We ran ωB97M-V/C-PCM//B3LYP-D4 on the cleavage by HF2⁻ with NH4⁺ of the Si–N bond of Si(OSiH3)3–NHSiH3, a silicon oxynitride cluster, in aqueous medium (3 further explicit waters, etchant at 1 mol/L, its parts already together, associative path) (remark: this method missed its lab check; ωB97M-V's Si-N barriers are far below those from measured etch rates) and found that its ΔG‡ at 25 °C (maximum rise in G from the reactants or any prior minimum) is 61.3 kJ mol⁻¹ and its log10(k_Eyring/s⁻¹) per bond at 25 °C with 1 mol/L pre-associated etchant is 2.0. When the attack of aqueous F⁻, accompanied by NH4⁺, that breaks the Si–Si bond of the Si cluster model SiH(SiH3)(OH)-SiH3 (3 further explicit waters, etchant at 1 mol/L, its parts already together, associative path) is calculated with DLPNO-CCSD(T)/CBS//B3LYP-D4 plus ωB97M-V/SMD solvation (remark: this method missed its lab check), the ΔG‡ at 25 °C (maximum rise in G from the reactants or any prior minimum) is 70.2 kJ mol⁻¹ and the log10(k_Eyring/s⁻¹) per bond at 25 °C with 1 mol/L pre-associated etchant is 0.5. We ran PBE0-D3(BJ)/SMD//B3LYP-D4 on the aqueous cleavage of the Si-O bond of SiH2(SiH3)-OH (a cluster model of silicon) by OH⁻ (3 further explicit waters, etchant at 1 mol/L, associative path) (remark: this method missed its lab check) and found that its ΔG‡ at 25 °C (maximum rise in G from the reactants or any prior minimum) is 53.3 kJ mol⁻¹ and its lg(k/s⁻¹) per bond from Eyring theory at 25 °C and c(etchant) = 1 mol/L is 3.5. We ran LC-ωPBE-D3(BJ)/SMD//B3LYP-D4 on the Si–N bond-breaking reaction between H3PO4 and SiF2-NH in the Si3N4 model ring SiF2NH(SiH2NH) under aqueous conditions (3 further explicit waters, etchant at 1 mol/L, an alternative to the lowest path found, associative path) (remark: this method missed its lab check; ωB97M-V's Si-N barriers are far below those from measured etch rates) and found that its ΔG‡ at 25 °C (maximum rise in G from the reactants or any prior minimum) is 36.4 kJ mol⁻¹. We ran ωB97M-V/C-PCM//B3LYP-D4 on Hf–O bond cleavage in Hf(OH)3-OHf(OH)3 (a cluster model of HfO2) by HF together with H3O⁺ in aqueous solution (3 further explicit waters, etchant at 1 mol/L, its parts already together, a path on which the metal first binds the new group) (remark: this method missed its lab check; the metal has fewer neighbors than in many solids, so may react far more easily than its film; the metal may hold too few waters; ωB97M-V's barriers on metals are below measured ones; forms with a further bridge, which can be much lower, were left out) and found that its ΔG‡ at 25 °C (maximum rise in G from the reactants or any prior minimum) is 49.6 kJ mol⁻¹ and its log10(k_Eyring/s⁻¹) per bond at 25 °C with 1 mol/L pre-associated etchant is 4.1. When aqueous Si–Si hydrolysis of the silicon model cluster SiH2(SiH3)–SiH3 (2 further explicit waters, in pure water, direct path with no adduct) is calculated with ωB97M-V/SMD//B3LYP-D4 (remark: this method missed its lab check), the ΔG‡ at 25 °C (maximum rise in G from the reactants or any prior minimum) is 151.3 kJ mol⁻¹ and the log10 of the Eyring rate constant per bond (s⁻¹) in pure water at 25 °C is -13.7. When the wet-etch step in which H3PO4 in water breaks the Si-O bond of the SiO2 cluster model SiF3-OSiH3 (4 further explicit waters, etchant at 1 mol/L, associative path) is calculated with ωB97M-V/SMD//B3LYP-D4 (remark: this method missed its lab check), the ΔG‡ at 25 °C (maximum rise in G from the reactants or any prior minimum) is 38.5 kJ mol⁻¹, the lg(k/s⁻¹) per bond from Eyring theory at 25 °C and c(etchant) = 1 mol/L is 6.0 and the log k_2 (Eyring, per bond, k_2 in M⁻¹ s⁻¹, 25 °C, infinite dilution) is 6.0. When the aqueous cleavage of the Si-O bond of Si(NH2)(OH)2-OSiH3 (a cluster model of silicon oxynitride) by H3PO4 with H3O⁺ (3 further explicit waters, etchant at 1 mol/L, its parts already together, an alternative to the lowest path found, associative path) is calculated with r2SCAN-D4/SMD//B3LYP-D4 (remark: this method missed its lab check), the ΔG‡ at 25 °C (maximum rise in G from the reactants or any prior minimum) is 62.8 kJ mol⁻¹. We ran ωB97M-V/C-PCM//B3LYP-D4 on the aqueous cleavage of the Si-O bond of SiF3-OSiH3 (a cluster model of SiO2) by HF2⁻ (1 further explicit water, etchant at 1 mol/L, an alternative to the lowest path found, associative path) (remark: this method missed its lab check; rough, as a constrained structure stands in for a saddle; with so few waters the barrier may be far off) and found that its ΔG‡ at 25 °C (maximum rise in G from the reactants or any prior minimum) is 49.2 kJ mol⁻¹. We ran r2SCAN-D4/SMD//B3LYP-D4 on the aqueous cleavage of the Si-O bond of SiF-O at a bridgehead of the cage Si(OSiH2O)3SiH (a cluster model of SiO2) by HF2⁻ (3 further explicit waters, etchant at 1 mol/L, associative path) (remark: this method missed its lab check) and found that its ΔG‡ at 25 °C (maximum rise in G from the reactants or any prior minimum) is 43.5 kJ mol⁻¹ and its lg(k/s⁻¹) per bond from Eyring theory at 25 °C and c(etchant) = 1 mol/L is 5.2. We ran r2SCAN-D4/SMD//B3LYP-D4 on the Si-O bond cleavage of Si(OH)2F-OH by aqueous OH⁻ (3 further explicit waters, etchant at 1 mol/L, associative path) (remark: this method missed its lab check) and found that its ΔG‡ at 25 °C (maximum rise in G from the reactants or any prior minimum) is 46.5 kJ mol⁻¹ and its lg(k/s⁻¹) per bond from Eyring theory at 25 °C and c(etchant) = 1 mol/L is 4.7. We ran LC-ωPBE-D3(BJ)/SMD//B3LYP-D4 on the oxidation of the Si–Ge bond in the SiGe cluster model SiH2(GeH3)-GeH3 by H2O2 in aqueous solution (no further explicit waters, etchant at 1 mol/L, one-step oxidation) (remark: this method missed its lab check; ωB97M-V's barriers for Ge and SiGe are far above those from measured etch rates) and found that its ΔG‡ at 25 °C (maximum rise in G from the reactants or any prior minimum) is 179.6 kJ mol⁻¹ and its lg(k/s⁻¹) per bond from Eyring theory at 25 °C and c(etchant) = 1 mol/L is -18.7. We ran r2SCAN-D4/SMD//B3LYP-D4 on Si–O bond cleavage in Si(OH)2F-OSi(OH)3 (a cluster model of SiO2) by F⁻ in aqueous solution (no further explicit waters, etchant at 1 mol/L, associative path) (remark: this method missed its lab check; with so few waters the barrier may be far off) and found that its ΔG‡ at 25 °C (maximum rise in G from the reactants or any prior minimum) is 64.5 kJ mol⁻¹ and its lg(k/s⁻¹) per bond from Eyring theory at 25 °C and c(etchant) = 1 mol/L is 1.5. When the aqueous cleavage of the Si-C bond of Si(OH)-CH2 at a corner of the cage Si4(CH2)6, whose other corners bear H (a cluster model of SiC) by acid hydrolysis with H3O⁺ (3 further explicit waters, etchant at 1 mol/L, dissociative path) is calculated with PBE0-D3(BJ)/SMD//B3LYP-D4 (remark: this method missed its lab check; probably too high, as the hydronium must stay beside the bond), the ΔG‡ at 25 °C (maximum rise in G from the reactants or any prior minimum) is 150.7 kJ mol⁻¹ and the lg(k/s⁻¹) per bond from Eyring theory at 25 °C and c(etchant) = 1 mol/L is -13.6. When Sc–O bond cleavage in Sc(OH)F(H2O)-OSc(OH)2(H2O) (a cluster model of Sc2O3) by OH⁻ in aqueous solution (3 further explicit waters, etchant at 1 mol/L, hydrolysis) is calculated with ωB97M-V/SMD//B3LYP-D4 (remark: this method missed its lab check; the metal has fewer neighbors than in many solids, so may react far more easily than its film; the metal may hold too few waters; ωB97M-V's barriers on metals are below measured ones; forms with a further bridge, which can be much lower, were left out), the ΔG‡ at 25 °C (maximum rise in G from the reactants or any prior minimum) is 33.5 kJ mol⁻¹ and the lg(k/s⁻¹) per bond from Eyring theory at 25 °C and c(etchant) = 1 mol/L is 6.9. When the aqueous cleavage of the Si-H bond of Si(OH)3-H by water (helped by H3PO4) (3 further explicit waters, etchant at 1 mol/L, associative path) is calculated with ωB97M-V/C-PCM//B3LYP-D4 (remark: this method missed its lab check), the ΔG‡ at 25 °C (maximum rise in G from the reactants or any prior minimum) is 109.4 kJ mol⁻¹ and the lg(k/s⁻¹) per bond from Eyring theory at 25 °C and c(etchant) = 1 mol/L is -6.4.